Calculated properties

Crystal & Case & Functional & Remark & Mean rate of pure mass-difference scattering of phonons by defects at 2 THz [ns⁻¹] & Mean rate of pure mass-difference scattering of phonons by defects at 3 THz [ns⁻¹] & Mean rate of pure mass-difference scattering of phonons by defects at 4 THz [ns⁻¹] & Mean rate of pure mass-difference scattering of phonons by defects at 6 THz [ns⁻¹] & Mean rate of pure mass-difference scattering of phonons by defects at 8 THz [ns⁻¹] & Mean rate of pure mass-difference scattering of phonons by defects at 12 THz [ns⁻¹] \\
\hline
3C-silicon carbide & Ga substituting for C (GaC), charge state +2, 3 unpaired electrons, free-carrier scattering neglected, defect concentration 1 × 10²⁰ cm⁻³ & HSE06 (partly with r2SCAN force constants) + T-matrix and Boltzmann transport & the same calculation in r2SCAN missed its lab check on dopants that give free carriers; leaves out scattering by the defect's spin or reorientation; from a small supercell, whose images affect the defect strongly & 0.32 & 2.1 & 9.7 & 160 & 120 & 55 \\